Formula & System & Method & Mean N–W bond distance between adsorbate and surface [angstrom] & Mean C–W bond distance between adsorbate and surface [angstrom] & Mean Q$_{Bader}$ of a molecule's largest adsorbed fragment [e] & Change in the cell's dipole moment from the uninhibited surface (positive if its positive end points outward) [e Å] \\
\hline
bare W(110) slab & full inhibitor layer of 1,3-diisopropylimidazol-2-ylidene (bound by IiPr → C9H15N2* + ½ H2), lateral cell area 1.48 nm², 1.3 molecules per square nanometre & r2SCAN+rVV10 & 2.13 & 2.37 & -1.79 & 1.62 \\